According to DFT-PBEsol, Er3InO (Pm-3m) (on the lattice of Sc3InO) has a mean distance to the nearest neighbour of 2.378 Å and a mean distance from the Er site to its 2 nearest neighbours of 2.196 Å. According to DFT-PBEsol, Al2GaP3 (P3m1, no. 156) (+3% uniaxial strain along [0001], other dimensions held) has a mean distance to the nearest neighbour of 2.381 Å, a shortest distance from Ga to its first shell of neighbours of 2.379 Å and a longest distance from Ga to its first shell of neighbours of 2.404 Å. At the DFT-r2SCAN level, SnGe4SSe4 (R3m, no. 160) (-3% uniaxial strain along [0001], other dimensions held) shows a mean distance to the nearest neighbour of 2.644 Å, a shortest distance from Se to its first shell of neighbours of 2.634 Å and a longest distance from Se to its first shell of neighbours of 3.100 Å. According to DFT-r2SCAN, Cu2CaSiSe4 (I-42m, no. 121) (on the lattice of CaCu2SiS4) has a mean distance to the nearest neighbour of 2.289 Å and a mean distance from the Se site to its 3 nearest neighbours of 2.276 Å. According to DFT-r2SCAN, B4P3Sb (Amm2, no. 38) (+1.5% uniaxial strain along [001], other dimensions held) has a mean distance to the nearest neighbour of 2.001 Å, a shortest distance from Sb to its first shell of neighbours of 2.160 Å and a longest distance from Sb to its first shell of neighbours of 2.200 Å. According to DFT-r2SCAN, Pb4GeS3Se2 (I4mm) (on the lattice of Pb4SnS3Se2) has a mean distance to the nearest neighbour of 2.779 Å and a mean distance from the Ge site to its 6 nearest neighbours of 2.992 Å. According to DFT-r2SCAN, SrAl4S7 (C2/c) (+2% uniaxial strain along [010], other dimensions held) has a mean distance to the nearest neighbour of 2.298 Å, a shortest distance from Sr to its first shell of neighbours of 2.954 Å and a longest distance from Sr to its first shell of neighbours of 3.404 Å. At the DFT-r2SCAN level, CuAsS (Pmn2_1, no. 31) (on the lattice of NiAsS) shows a mean distance to the nearest neighbour of 2.236 Å and a mean distance from the Cu site to its 6 nearest neighbours of 2.375 Å. According to DFT-r2SCAN, Zn2Rb2OSe2 (C2/m, no. 12) (+2% uniaxial strain along [100], other dimensions held) has a mean distance to the nearest neighbour of 2.376 Å, a shortest distance from O to its first shell of neighbours of 1.902 Å and a longest distance from O to its first shell of neighbours of 1.902 Å. According to DFT-r2SCAN, ordered Ba0.5Sr0.5Te (R3m, no. 160) (on the lattice of BaCaTe2) has a mean distance to the nearest neighbour of 3.321 Å and a mean distance from the Sr site to its 6 nearest neighbours of 3.293 Å. At the DFT-HSE06 level, KTlBa2Br6 (R3) (on the lattice of KTlPb2Br6) shows a mean distance to the nearest neighbour of 3.132 Å and a mean distance from the Ba site to its 6 nearest neighbours of 3.157 Å. According to DFT-r2SCAN, InSc2LaN4 (P4/mmm, no. 123) (on the lattice of YSc2InN4) has a mean distance to the nearest neighbour of 2.329 Å and a mean distance from the La site to its 6 nearest neighbours of 2.331 Å. According to DFT-r2SCAN, SiSe2 (I-42d) (on the lattice of SiS2) has a mean distance to the nearest neighbour of 2.254 Å and a mean distance from the Se site to its 2 nearest neighbours of 2.254 Å. At the DFT-r2SCAN level, ordered In0.25Al0.75Sb (I-42m, no. 121) (+2% biaxial strain in the (100) plane, other dimensions held) shows a mean distance to the nearest neighbour of 2.728 Å, a shortest distance from In to its first shell of neighbours of 2.856 Å and a longest distance from In to its first shell of neighbours of 2.856 Å. According to DFT-r2SCAN, monoclinic Ag2CO3 (+0.75% shear strain between [001] and [010]) has a mean distance to the nearest neighbour of 1.597 Å, a shortest distance from C to its first shell of neighbours of 1.283 Å and a longest distance from C to its first shell of neighbours of 1.296 Å. At the DFT-r2SCAN level, Ti3Pt3Pb2Si (P3m1) (on the lattice of Ti3Pt3Ge2Si) shows a mean distance to the nearest neighbour of 2.494 Å and a mean distance from the Pb site to its 4 nearest neighbours of 2.610 Å. According to DFT-r2SCAN, Sn4SeTe3 (P4/mmm) (on the lattice of Pb4SeTe3) has a mean distance to the nearest neighbour of 3.174 Å and a mean distance from the Sn site to its 6 nearest neighbours of 3.228 Å. At the DFT-HSE06 level, MgGeP2 (I-42d) (+2.25% shear strain between [100] and [001]) shows a mean distance to the nearest neighbour of 2.378 Å, a shortest distance from Ge to its first shell of neighbours of 2.323 Å and a longest distance from Ge to its first shell of neighbours of 2.339 Å. According to DFT-HSE06, Ti3Sr2BaO9 (P4/mmm, no. 123) (on the lattice of BaSr2Hf3O9) has a mean distance to the nearest neighbour of 2.218 Å and a mean distance from the Ti site to its 6 nearest neighbours of 2.069 Å. At the DFT-r2SCAN level, FeNi3 (I4/mmm) (on the lattice of FePd3) shows a mean distance to the nearest neighbour of 2.723 Å and a mean distance from the Ni site to its 12 nearest neighbours of 2.730 Å. According to DFT-r2SCAN, SrCaZrPbO6 (R3) (+1.6% uniaxial strain along [1-100], other dimensions held) has a mean distance to the nearest neighbour of 2.173 Å, a shortest distance from Ca to its first shell of neighbours of 2.398 Å and a longest distance from Ca to its first shell of neighbours of 2.480 Å. At the DFT-r2SCAN level, palmierite-type Nb2Ba3O8 (-3% biaxial strain in the (10-10) plane, other dimensions held) shows a mean distance to the nearest neighbour of 2.001 Å and a longest distance from Ba to its first shell of neighbours of 2.721 Å. At the DFT-r2SCAN level, TiOsGa2 (F-43m) (on the lattice of TiOsAl2) shows a mean distance to the nearest neighbour of 2.651 Å and a mean distance from the Ga site to its 8 nearest neighbours of 2.651 Å. According to DFT-r2SCAN, CdPt3 (P4/mmm, no. 123) (on the lattice of Pt3Au) has a mean distance to the nearest neighbour of 2.794 Å and a mean distance from the Cd site to its 12 nearest neighbours of 2.839 Å. According to DFT-HSE06, Ga4CdP4Se (R3m, no. 160) (+1.8% shear strain between [1-100] and [11-20]) has a mean distance to the nearest neighbour of 2.393 Å, a shortest distance from Ga to its first shell of neighbours of 2.372 Å and a longest distance from Ga to its first shell of neighbours of 2.423 Å. At the DFT-r2SCAN level, kesterite SnZnCu2Se4 (I-4, no. 82) (+1.5% shear strain between [110] and [001]) shows a mean distance to the nearest neighbour of 2.438 Å, a shortest distance from Cu to its first shell of neighbours of 2.409 Å and a longest distance from Cu to its first shell of neighbours of 2.419 Å. At the DFT-r2SCAN level, cubic Laves phase Cr2Nb (+1.5% biaxial strain in the (001) plane, other dimensions held) shows a mean distance to the nearest neighbour of 2.600 Å, a shortest distance from Cr to its first shell of neighbours of 2.463 Å and a longest distance from Cr to its first shell of neighbours of 2.481 Å. At the DFT-r2SCAN level, Al3InP2As2 (R3m, no. 160) (+2% biaxial strain in the (0001) plane, other dimensions held) shows a mean distance to the nearest neighbour of 2.438 Å, a shortest distance from P to its first shell of neighbours of 2.370 Å and a longest distance from P to its first shell of neighbours of 2.540 Å. According to DFT-r2SCAN, VH (Cccm, no. 66) (on the lattice of TaH) has a mean distance to the nearest neighbour of 1.920 Å and a mean distance from the V site to its 4 nearest neighbours of 1.920 Å. According to DFT-r2SCAN, MnBaO2 (Cmcm, no. 63) (on the lattice of BaCuO2) has a mean distance to the nearest neighbour of 2.068 Å and a mean distance from the Mn site to its 4 nearest neighbours of 1.959 Å. At the DFT-r2SCAN level, Ba2TiS2Te2 (I4/mmm) (on the lattice of Ba2ZrS2Te2) shows a mean distance to the nearest neighbour of 2.856 Å and a mean distance from the Ti site to its 4 nearest neighbours of 2.524 Å. At the DFT-r2SCAN level, In4CaSrO8 (F-43m, no. 216) (on the lattice of SrCaSc4O8) shows a mean distance to the nearest neighbour of 2.166 Å and a mean distance from the In site to its 6 nearest neighbours of 2.161 Å.